{"formula": "V2AlC", "sg": "P63/mmc", "case": "MAX phase, shear on the (10-10) plane in the [-12-10] direction, all other stress components relaxed", "xc": "r²SCAN", "remark": "this method missed its lab check", "ideal shear strength (first maximum of the true stress) [GPa]": 24.6, "τ_ideal/G": 0.185}
{"formula": "InP", "sg": "P63mc", "case": "wurtzite structure, in shear on (0001) along [2-1-10], other stresses relaxed", "xc": "r²SCAN", "remark": "this method missed its lab check", "ideal shear strength (first maximum of the true stress) [GPa]": 5.64, "τ_ideal/G": 0.200}
{"formula": "RuSi", "sg": "Pm-3m", "case": "under a constant hydrostatic pressure of 8 GPa, in shear on (110) along [001], other stresses relaxed, stress and strain counted from the hydrostatic state", "xc": "r²SCAN", "remark": "not checked against measurements; in r2SCAN an instability sets in before the peak", "ideal shear strength (first maximum of the true stress) [GPa]": 20.1, "critical engineering shear strain at the stress peak [%]": 28}
{"formula": "AlN", "sg": "P63mc", "case": "ordered alloy with C substituting for 1 of 8 Al atoms, Al7CN8 on the wurtzite lattice, uncharged Cm cell, pure shear on (10-10) toward [-12-10], all other stresses held at zero", "xc": "GGA-PBEsol", "remark": "not checked against measurements; the cell distorts with no load, and only one orientation of that was followed; earlier instabilities weren't tested", "ideal shear strength (first maximum of the true stress) [GPa]": 11.7, "critical engineering shear strain at the stress peak [%]": 17.5, "change in ideal shear strength relative to the pure host [%]": -30.2}
{"formula": "NbSi2", "sg": "P6222", "case": "C40 structure, in shear on (0001) along [-12-10], other stresses relaxed", "xc": "RPBE", "remark": "the same calculation in r2SCAN missed its lab check", "ideal shear strength (first maximum of the true stress) [GPa]": 20.6}
{"formula": "WSe2", "sg": "P63/mmc", "case": "2H structure, (0001)[1-100] shear strain applied, other strain components free to relax", "xc": "optB88-vdW", "remark": "the same calculation in r2SCAN+rVV10 missed its lab check", "ideal shear strength (first maximum of the true stress) [GPa]": 0.42}
{"formula": "ZrO2", "sg": "Pca21", "case": "polar o-phase (b < c < a setting), (001)[100] shear, remaining stresses relaxed", "xc": "RPBE", "remark": "the same calculation in r2SCAN missed its lab check; the functionals may not fail in the same way", "ideal shear strength (first maximum of the true stress) [GPa]": 1.21}
{"formula": "SiC", "sg": "F-43m", "case": "under (110)[1-10] shear, all other stress components relaxed", "xc": "r²SCAN", "remark": "this method missed its lab check; another distortion may set in much earlier", "ideal shear strength (first maximum of the true stress) [GPa]": 45.2, "τ_ideal/G": 0.321}
{"formula": "WS2", "sg": "P63/mmc", "case": "2H structure, (10-10)[-12-10] shear strain applied, other strain components free to relax", "xc": "r2SCAN+rVV10", "remark": "this method missed its lab check; in r2SCAN+rVV10 an instability sets in before the peak", "ideal shear strength (first maximum of the true stress) [GPa]": 13.4, "τ_ideal/G": 0.136}
{"formula": "Ru", "sg": "Fm-3m", "case": "under (111)[-1-12] shear, all other stress components relaxed", "xc": "GGA-PBEsol", "remark": "the same calculation in r2SCAN missed its lab check; in r2SCAN an instability sets in before the peak", "ideal shear strength (first maximum of the true stress) [GPa]": 33.9}
{"formula": "GaAs", "sg": "F-43m", "case": "ordered alloy with Ge substituting for 1 of 8 Ga atoms, charge-neutral Ga7GeAs8 cell with F-43m symmetry, sheared on the (111) plane in the [11-2] direction, remaining stresses relaxed to zero", "xc": "HSE06 on r2SCAN geometries", "remark": "not checked against measurements; a rough estimate, from a coarse k-mesh; another distortion may set in much earlier; earlier instabilities weren't tested", "estimated ideal shear strength (ISS) at the peak strain from r2SCAN [GPa]": 6.04}
{"formula": "IrO2", "sg": "P42/mnm", "case": "rutile structure, shear on the (001) plane in the [010] direction, remaining stresses relaxed to zero", "xc": "r²SCAN", "remark": "this method missed its lab check; run without spin, though a magnetic state lies lower at the highest stress", "ideal shear strength (first maximum of the true stress) [GPa]": 38.7, "τ_ideal/G": 0.331}
{"formula": "Fe", "sg": "Im-3m", "case": "under (112)[11-1] shear, all other stress components relaxed", "xc": "RPBE", "remark": "the same calculation in PBEsol missed its lab check; functionals differ widely for this metal; in PBEsol an instability sets in before the peak", "ideal shear strength (first maximum of the true stress) [GPa]": 13.6}
{"formula": "Os", "sg": "P63/mmc", "case": "under (0001)[2-1-10] shear, all other stress components relaxed", "xc": "GGA-PBEsol", "remark": "the same calculation in r2SCAN missed its lab check; in r2SCAN an instability sets in before the peak", "ideal shear strength (first maximum of the true stress) [GPa]": 27.6}
{"formula": "NiSi2", "sg": "Fm-3m", "case": "fluorite-type structure, in shear on (001) along [110], other stresses relaxed", "xc": "RPBE", "remark": "the same calculation in r2SCAN missed its lab check; in r2SCAN an instability sets in before the peak; the crystal gives way abruptly", "ideal shear strength (first maximum of the true stress) [GPa]": 16.3}